formula & space group & functional & remark & E_form [eV atom⁻¹] & expt. \\
\hline
Al3B2As5 & R3m & SevenNet-l3i5 (machine-learned potential) & - & -0.14 & - \\
CrSi2 & Fddd & PET-OMat-S (machine-learned potential) & - & -0.32 & CrSi2 (P6222): formation enthalpy -80 kJ/mol (298 K) \\
Ga2Sc & Cmcm & HSE06 & - & -0.48 & - \\
Ni2CoPt6Zn3 & C2/m & PBEsol & - & -0.31 & - \\
WTa2SiC4 & P3m1 & SCAN & doubtful: it includes the strain energy of another functional's geometry & 0.16 & - \\
CdLi2I4 & Cmmm & r2SCAN+D3(BJ) & - & -1.31 & - \\
Zn4YAg & P6/mmm & optPBE-vdW & - & -0.27 & - \\
Pb2BeS3 & Immm & optPBE-vdW & doubtful: it includes the strain energy of another functional's geometry & -0.53 & - \\
Ag2AsOF5 & Imm2 & SevenNet-l3i5 (machine-learned potential) & - & -1.51 & - \\
PbGe8Si3 & P3m1 & HSE06 & - & 0.13 & - \\
TaVN2 & P31m & LDA & doubtful: it includes the strain energy of another functional's geometry & -1.69 & - \\
W3HfB4 & Pmm2 & LAK & doubtful: it includes the strain energy of another functional's geometry & -0.46 & - \\
NiRhRuTa & Pmmm & LDA & - & -0.39 & - \\
AgSr2Ba2 & P4/mmm & rMS-RPBEl & - & -0.10 & - \\
Mg3PbSe4 & Pmmm & r2SCAN & - & -1.19 & - \\
NbBaNO2 & P4mm & RPA@r2SCAN & - & -2.44 & - \\